First-principles data

According to r2SCANh, chalcopyrite lithium gallium ditelluride has an electronic dielectric constant of 6.32, a lowest optical phonon frequency at Γ of 52 cm^-1 and a highest zone-centre phonon wavenumber with the longitudinal-optical (LO) correction of 334 cm^-1.
According to optB86b-vdW, Y2ZnTe (Cmcm) has a formation energy of -0.89 eV/atom.
At the DFT (r2SCAN) level, CaAg2Al3 intermetallic (P6/mmm, no. 191) shows a formation energy of -0.30 eV/atom.
According to an independent-particle absorption spectrum (r2SCAN+rVV10, shifted to HSE06's gap), GeMg2N4Si (Pmn2_1, no. 31) has a calculated optical absorption edge minus bandgap of 0.31 eV, a birefringence at 589 nm of 0.049 and a 589 nm refractive index of 2.08.
According to r2SCAN+rVV10, As2InTe (100) (P4/mmm, no. 123) (remark: perhaps lowered by a distortion) has a surface energy per unit area of 0.19 J m⁻².
At the Boltzmann equation in r2SCAN+rVV10 level, AgCdAlTe3 (silver cadmium aluminum telluride) (I-42d, no. 122) (temperature: 300) shows an average lattice thermal conductivity at room temperature from the Boltzmann transport equation with r2SCAN of 1.61 W/(m K), a minimum over directions of the lattice thermal conductivity (LTC) at room temperature using r²SCAN with a dispersion correction of 1.42 W/(m K), a κ_lat anisotropy (most conductive over least conductive direction) at room temperature in r2SCAN with a dispersion correction of 1.2, an average frequency-normalised phonon broadening at room temperature from r2SCAN including dispersion interactions of 2.8 % and a coherence fraction κC/(κP + κC) at room temperature from r2SCAN BTE calculations of 8.11 %.
At the isotropic Eliashberg theory in r2SCAN level, Nd2Pt3Sn5 (Cmc21) shows a Tc (isotropic Migdal–Eliashberg) of 0.2 K.
According to r2SCAN+U, the (001) surface of Ca6ZnMnO8 (P4/mmm) (remark: perhaps lowered by a distortion) has a surface energy per unit area of 0.74 J m⁻².
At the DFT (r2SCAN) level, GeHLa (130) (Cmcm, no. 63) shows a surface energy per unit area of 0.94 J m⁻².
At the r2SCAN with the coupling to phonons level, HN2Zr6 (Pnnm, no. 58) shows an electronic heat capacity coefficient γel (r2SCAN functional) of 18.34 mJ/(mol K²).
At the DFT (r2SCAN) level, Ag3Mn2O4S4Sr4 (001) (Ibam, no. 72) shows a work function φ of 4.71 eV.
According to DFT (r2SCAN), antiperovskite CInSc3 (310) (Pm-3m, no. 221) has a surface energy per unit area of 1.93 J m⁻².
According to hybrid DFT (HSE06), AgMg2InTe4 (I-42m) has a net magnetic moment μ of 0.00 Bohr magnetons per atom.
According to hybrid DFT (HSE06), Ge2MgO3 (Pnma, no. 62) has a calculated band gap of 2.28 eV.
According to hybrid DFT (HSE06), Lu2CdO4 (lutetium cadmium oxide) (Fd-3m, no. 227) has a calculated band gap of 3.83 eV.
At the Boltzmann equation in r2SCAN level, BS3Tb (Pna2_1, no. 33) shows a coherence fraction κC/(κP + κC) at room temperature from r2SCAN BTE calculations of 8.00 %, a κL,max/κL,min at room temperature (r2SCAN, BTE) of 1.27, a r2SCAN BTE phonon thermal conductivity κph in the direction of poorest heat conduction at room temperature of 1.74 W/(m K), a mean relative phonon linewidth at room temperature (BTE, r2SCAN) of 2.20 % and an average κL (r2SCAN, 300 K) of 2.04 W/(m K).